Calculated properties

[DD-PBE0 on HSE06 geometries] monoclinic HfO2, pair made of an O monovacancy and an O monovacancy, charge state -1, total spin 1/2, O sites with CN = 4 (avg. O–Hf 2.20 Å) and CN = 4 (avg. 2.20 Å), point group ≈ Ci: spin population summed over all Hf atoms = 0.74 electrons, spin population summed over all O atoms = 0.26 electrons
[ωB97M-V/SMD//B3LYP-D4] aqueous Y(OH)2(H2O)-OY(OH)2(H2O), before any attack on the bond shown by the dash, its lowest tautomer has a proton moved: Wiberg bond order between the central Y and the leaving O = 0.50, IAO atomic charge at the Y centre = 1.62 e, q_IAO(leaving O) = -0.84 e, ε_HOMO = -10.393 eV, LUMO energy (may be a diffuse state) = 0.466 eV
[r2SCAN+rVV10] H-covered (0001) surface of AlN, reaction Mg(C5H5)2(g) + H* → MgC5H5* + C5H6(g) (exchange with a surface group; the molecule's C atom bonds to the surface group's H atom, and the rest of the molecule stays on the surface) at a surface Al atom, three-quarters of the surface atoms H-terminated, A = 1.00 nm² per cell (remark: not checked against measurements; other bonds change too; the product isn't quite the equation's): energy of the separated products relative to the separated reactants = 0.91 eV, energy of desorption of the gaseous product = 3.57 eV
[HSE06] 4H-SiC [P63mc], Mg on Si's site next to a vacancy of C, on the hexagonal site of C and the quasi-cubic site of Si, net spin 0 μB at charge 0 and 1 μB at charge -1 (remark: such energies were too low in their lab check): vertical optical emission energy, conduction band to defect, charge 0 before capture = 0.45 eV, Franck-Condon photoionization energy for electron release from charge -1 = 1.36 eV, vertical emission energy for radiative capture of a hole by the defect in charge state -1 = 1.78 eV, Franck-Condon photoionization energy for hole release from charge 0 = 2.69 eV
[r2SCAN+rVV10] a bilayer of WSSe (Se-W-S from the bottom) on MoSSe (S-Mo-Se from the bottom) in AbA AcA stacking, sites lettered from the bottom, anions in capitals, strained to a common lattice (remark: not checked against measurements): total energy relative to the AbA BaB configuration = 68.29 meV per unit cell, perpendicular distance between facing atomic planes of neighbouring layers = 3.853 angstrom, electrostatic potential of the top vacuum region relative to the bottom one = 40.1 mV
[r2SCAN+rVV10//rev-vdW-DF2] CHC* → CH* + C* on Al-terminated γ-TiAl(110) (remark: the same calculation in rev-vdW-DF2 missed its lab check; the slab's lower magnetic state isn't used): Ea from the adsorbed reactant = 0.98 eV
[ωB97M-V//ωB97X-D3(BJ)] gaseous InCl(NEtMe), name: chloro(ethylmethylamido)indium (remark: the ion is at best metastable): E(cation, rearranged minimum) − E(cation, neutral geometry) = -1.53 eV
[HSE06 (relaxed in HSE06)] V_O in a-In-Ga-O (In:Ga = 1:5), independent structural model 8 with 180 atoms (remark: a learned potential made the glass; not checked against measurements): macroscopic migration barrier, highest saddle on the easiest long-range path minus deepest-site energy, q = +2 = 1.58 eV
[r2SCAN on HSE06 geometries] zinc-blende Si0.5Ge0.5 [F-43m], pair made of a Si monovacancy and P substituting for Ge, an ordered alloy, charge 0, spin 1/2, about Cs symmetry, nucleus: Ge with 3 Si at 2.40 Å, with the most spin: Voronoi atomic spin population ρ = 0.417 electrons
[r2SCAN+rVV10] amorphous SiO2 with an areal fluorine density of 4.1 atoms/nm², etch step (*O)SiF3 + CF2(g) → SiF3-CF2-*O (CF2 inserting into the Si-O back bond; once the site has reacted with 1 HF), at a site with one Si that starts bonded to F at 1.56, F at 1.57, F at 1.57 and O at 1.61 Å, whose 1.61 Å bond breaks, 1.45 nm² cell (remark: one patch of a glass that a learned potential made; one site of one small amorphous model; the surface is metastable, as it has a lower form; charges from the smooth valence density): Bader charge of the reacting O atom at the transition state = -1.50 e, Bader charge of the reacting Si atom at the transition state = 3.27 e, Bader charge of the reacting C atom at the transition state = 1.24 e
[LAK on r2SCAN geometries] amorphous indium gallium zinc oxide with an atomic ratio of In:Ga:Zn = 1:1:4, O atom (neighbours Zn at 1.94 Å (which has 5 O), Zn at 2.02 Å (4 O), In at 2.08 Å (5 O), Zn at 2.19 Å (4 O); 2.21 Å from the defect) at an O vacancy holding one H (charge -1; as H on metal; the missing O was bonded to 1 In and 3 Zn; nearest metals Ga at 1.5 Å, In at 1.8 Å, Zn at 2.5 Å, Zn at 2.6 Å and Zn at 3.3 Å) (remark: such values missed their lab check; a learned potential made the glass; metals trap two of the electrons, and in HSE06 such forms are almost never as stable as charge +1): ¹⁷O quadrupole coupling constant (C_Q) = 3.43 MHz, quadrupolar asymmetry parameter ηQ = 0.34
[ωB97M-V/C-PCM//B3LYP-D4] the aqueous cleavage of the Ge-O bond of Ge(GeH3)3-OH (a cluster model of germanium) by H2O2 (keeping its O-O bond), 3 further explicit waters, etchant at 1 mol/L, associative path (remark: this method missed its lab check): complexation free energy at 25 °C (reactant complex minus separated reactants) = 21.8 kJ/mol, ΔG(separated reactants → TS1) for Ge-O formation with 2 H transfers at 25 °C = 111.3 kJ/mol, relative Gibbs energy of the intermediate adduct (25 °C, separated reactants taken as zero) = 113.5 kJ/mol, G(TS2) − ΣG(isolated reactants) for Ge–O bond breaking with 2 H transfers at 25 °C = 110.7 kJ/mol, Gibbs free energy of the product complex relative to the separated reactants at 25 °C = 31.4 kJ/mol